Calculated properties

DFT-r2SCAN run on cubic F6 Fr3 Ir1 [Fm-3m, no. 225], (110) surface plane, t_film = 13.6 Å (remark: doubtful: the cells may differ in a second way, such as a distortion that only some of them made, so their differences needn't come from the stated change) finished: CBM depth below vacuum = 1.30 eV
PET-OMat-S (machine-learned potential) run on orthorhombic Ir1 Ni5 [Amm2, no. 38] (remark: without LO-TO splitting) finished: highest optical phonon frequency at Γ = 273 1/cm
DFT-r2SCAN run on orthorhombic Nb1 Rh2 Ru4 Ta1 [Pmm2, no. 25], neutral vacant Nb site, 32-atom simulation cell finished: electronic density of states near the Fermi level (within about 0.4 eV) = 1.003 states/eV per atom
mBEEF run on orthorhombic B4 Mn1 [Pnnm, no. 58], (010) surface plane, t_film = 16.0 Å (remark: doubtful) finished: magnetization M = 0.18 μB per atom
DFT-r2SCAN run on tetragonal Ir4 Ni1 Ru4 [I4/mmm, no. 139] finished: electronic density of states near the Fermi level (within about 0.2 eV) = 0.839 states/eV per atom
DFT-r2SCAN run on orthorhombic Cl2 Si1 Sr3 [Immm, no. 71], (100) surface plane, t_film = 12.2 Å finished: surface energy per unit area = 0.45 J m-2
rev-vdW-DF2 run on trigonal Br6 Ge1 Rb1 Sb1 [P312, no. 149], (11-20) surface plane, t_film = 10.8 Å finished: CBM depth below vacuum = 4.19 eV
DFT-PBEsol run on monoclinic Ca1 F4 Mg1 [C2/c, no. 15], (010) surface plane, t_film = 10.8 Å finished: surface energy per unit area = 0.52 J m-2
r2SCAN+SOC run on tetragonal Au2 Ga1 Y3 [P4/mmm, no. 123], neutral Ga antisite on the Au site, 24-atom supercell, elemental reference states (remark: doubtful: it includes the strain energy of another functional's geometry) finished: formation enthalpy = 0.63 eV
vdW-DF3-opt2 run on orthorhombic Ge1 Hf1 O8 Sn2 [Cmmm, no. 65], (010) surface plane, t_film = 10.0 Å finished: ionization potential = 7.36 eV
DFT-r2SCAN run on TiVRhGa [F-43m] finished: largest on-site spin moment = 2.423 μ_B
DFT-HSE06 run on tetragonal Al2 La3 Mg1 [P4/mmm, no. 123] finished: electronic density of states near the Fermi level (within about 0.4 eV) = 0.547 states/eV per atom
TM run on rhombohedral Ni1 Si2 Sr1 [R-3m, no. 166], (10-10) surface plane, t_film = 4.5 Å finished: WF = 3.37 eV
DFT-HSE06 run on trigonal Ga1 Sn2 Ti6 [P31m, no. 157], neutral Sn self-interstitial, 27-atom supercell, elemental reference states (remark: doubtful: it includes the strain energy of another functional's geometry) finished: formation enthalpy = 4.27 eV
DFT-PBEsol run on orthorhombic O8 U3 [Cmmm, no. 65], (100) surface plane, t_film = 3.5 Å finished: magnetization M = 0.18 μB per atom
SevenNet-l3i5 (machine-learned potential) run on rhombohedral Br1 Cl2 Rb1 [R-3m, no. 166], neutral vacant Rb site, 48-atom supercell, elemental reference states finished: formation enthalpy = 3.73 eV